crystal	system	method	remark	net unpaired spin inside the atomic Voronoi polyhedron [electrons]
baddeleyite-type HfO$_{2}$	F-La pair (FO–LaHf), charge -1, spin 1/2, on the O site with 3 Hf at a mean 2.08 Å, about C1 symmetry, nucleus: F with 2 Hf at 2.12 to 2.20 Å, 1 La at 2.34 Å and 1 O at 2.42 Å, part of the defect, 2.12 Å from the atom with the most spin	PBEsol on HSE06 geometries	this charge is never the stable one	0.010